{"formula": "CaFe2O4-type NaTi₂O₄", "xc": "r2SCAN+DMFT at 600 K with a fixed double counting", "percentage of magnetic-ion-derived states at the poorer edge of the DMFT gap Eg, reported as 0 if Eg is zero or set by a wide band [%]": 0.00}